First-principles data

Q: What does r2SCAN give for the (110) surface of SnGeSb2 [I-42d] (8.6 Å film)?
A: The average DOS within approximately ±0.2 eV of the Fermi level is 0.420 states/eV per atom.

Q: What does LDA (VWN) give for the (110) facet of CsCl-type MgAu (13.8 Å film)?
A: The average DOS within approximately ±0.2 eV of the Fermi level is 0.291 states/eV per atom.

Q: What does PBEsol give for TlNa [#227]?
A: The average DOS within approximately ±0.2 eV of the Fermi level is 0.412 states/eV per atom and the mean magnitude of the group velocity on the Fermi surface is 6.607 10⁵ m/s.

Task: estimate the r2SCAN result for GaRu3 [#139].
Answer: average DOS within approximately ±0.2 eV of the Fermi level 1.111 states/eV per atom and mean magnitude of the group velocity on the Fermi surface 3.697 10⁵ m/s

Experiment gives MnSi (P213) an ordered moment of 0.4 μB (B20, for Mn, approximate, low-temperature helical phase).
Q: What does PBE give for B20 MnSi?
A: The average DOS within approximately ±0.2 eV of the Fermi level is 0.624 states/eV per atom, the spin polarisation near the Fermi level is -47.09 % and the largest local spin magnetic moment μ_spin is 0.996 μB.

Task: estimate the PBE result for the (10-10) surface of YSc2N3 [P-3m1] (11.3 Å film).
Answer: average DOS within approximately ±0.2 eV of the Fermi level 0.309 states/eV per atom

Task: estimate the PBEsol result for the (001) facet of MoPt2-type Pt2V (4.2 Å film).
Answer: average DOS within approximately ±0.2 eV of the Fermi level 1.892 states/eV per atom

Q: What does LDA give for a (110) thin film of Ga2RuLi (about 11 Å thick, with In for the outermost Ga)?
A: The average DOS within approximately ±0.2 eV of the Fermi level is 0.526 states/eV per atom.

Task: estimate the PBE result for the (111) facet of L12 CuAu3 (4.6 Å film).
Answer: average DOS within approximately ±0.2 eV of the Fermi level 0.319 states/eV per atom

Task: estimate the PBEsol result for the (001) facet of Ta4N5 [#87] (4.3 Å film) (remark: doubtful).
Answer: average DOS within approximately ±0.2 eV of the Fermi level 0.145 states/eV per atom

Q: What does PBE give for a (110) film of AlRu (about 8 Å thick, with Ti for the outermost Al)?
A: The average DOS within approximately ±0.2 eV of the Fermi level is 0.794 states/eV per atom.

Q: What does MS2 give for the (100) facet of TiGeSi [#43] (7.3 Å film)?
A: The average DOS within approximately ±0.2 eV of the Fermi level is 0.719 states/eV per atom.

Task: estimate the PBE result for the (010) facet of IrWO4 [#65] (13.4 Å film).
Answer: average DOS within approximately ±0.2 eV of the Fermi level 0.355 states/eV per atom

Task: estimate the r2SCAN result for a (010) film of Fe3Co (about 8 Å thick ({110} on the underlying cubic axes), with Cu for the outermost Co).
Answer: average DOS within approximately ±0.2 eV of the Fermi level 0.637 states/eV per atom, spin polarisation near the Fermi level -56.40 % and largest local spin magnetic moment μ_spin 3.009 μB

Q: What does PBE give for the (001) facet of AlSc2As3 [#71] (11.5 Å film) (remark: doubtful)?
A: The average DOS within approximately ±0.2 eV of the Fermi level is 0.101 states/eV per atom.

Q: What does PBE give for the (001) facet of VTi4CN4 [#71] (22.3 Å film)?
A: The average DOS within approximately ±0.2 eV of the Fermi level is 0.442 states/eV per atom.